Computed values

crystal, space group, case, theory, theoretical band gap [eV]
Rb2AsBr5, I4mm, -, r2SCAN, 2.85
BiTl, P4/mmm, -, HSE06, 0.00
AlPtRuTi, F-43m, -, r2SCAN, 0.00
MnFe2Si, Fm-3m, +0.75% uniaxial strain along [001], LDA, 0.00
ZnHg2PbTe4, P-4m2, -, r2SCAN, 0.43
GaIn2N3, P-3m1, pressure: 10 GPa, TASK, 1.76
ordered GaTe0.25Se0.5S0.25, Cm, -, DD-PBE0, 1.62
LiBiSSe, R3m, -, evGW@r2SCAN, 2.00
SnHf2Se6, P-3m1, under biaxial strain of +1% in the (0001) plane, N12-SX, 1.26
Ir2Ru, P-3m1, -, LDA, 0.00
Bi2Sr2Se7, Imma, -, HISS, 0.00
GaIn5P2Sb4, Cm, -, HSE06, 0.20
K3BAs2, C2/c, -, HISS, 2.25
SnPd2Mg, Fm-3m, -, HSE06, 0.00
CdCN2, R-3m, -1.5% uniaxial strain along [11-20], r2SCAN, 2.78
SnP, C2/m, -, HISS, 1.03